Computed values

DFT-LDA gives cubic Co3Fe (Pm-3m, no. 221) a magnetization M of 1.72 μB/atom. GGA-PBEsol predicts that Fe2C (Pnnm) (+1.5% biaxial strain in the (100) plane) has a magnetization M of 1.05 μB/atom. Experimentally, unstrained Fe2C (ε) has a saturation moment per atom of 1.15 μB. GGA-PBE predicts that monoclinic Co3FeB4 (Pm, no. 6) (+0.5% [001] uniaxial strain) has a magnetization M of 0.12 μB/atom. GGA-PBEsol gives rhombohedral IrTiO3 (R3c, no. 161) a magnetization M of 0.19 μB/atom. GGA-PBE predicts that orthorhombic CuCoTa (Cmcm, no. 63) ([001]–[010] shear strain: +1.5%) has a magnetization M of 0.22 μB/atom. GGA-PBEsol gives orthorhombic HMnO2 (Cmcm, no. 63) (lattice fixed to that of HCoO2) a magnetization M of 0.55 μB/atom. LAK gives cubic Co2Mo (Fd-3m, no. 227) a magnetization M of 1.46 μB/atom. DFT-LDA gives Co2PdPtCu4 (P4mm) (on the lattice of Co2NiPtCu4) a magnetization M of 0.45 μB/atom. GGA-PBEsol predicts that monoclinic NbV2TiO8 (Pm, no. 6) has a magnetization M of 0.21 μB/atom. GGA-PBEsol predicts that FeP (Pnma) (on the lattice of FeAs) has a magnetization M of 0.00 μB/atom. GGA-PBEsol predicts that tetragonal CuCoTi2 (P4/mmm, no. 123) (+2% biaxial strain in (100), no Poisson relaxation) has a magnetization M of 0.12 μB/atom. LAK gives orthorhombic VOCl (vanadium oxymonochloride) (Pmmn, no. 59) (-2.4% (001) biaxial strain) a magnetization M of 0.67 μB/atom. vdW-DF-cx predicts that AuTlMn3O8 (Cm) has a magnetization M of 0.62 μB/atom. GGA-PBE gives orthorhombic MnCd2O4 (Fmmm, no. 69) (lattice fixed to that of Pb2MnO4) a magnetization M of 0.00 μB/atom. GGA-PBE predicts that rhombohedral PbCrSTe (R3m, no. 160) (remark: not the ground state) has a magnetization M of 0.72 μB/atom. GGA-PBEsol predicts that tetragonal NiPt2Co2Fe5 (P4/mmm, no. 123) (+2% [110] uniaxial strain) has a magnetization M of 1.83 μB/atom.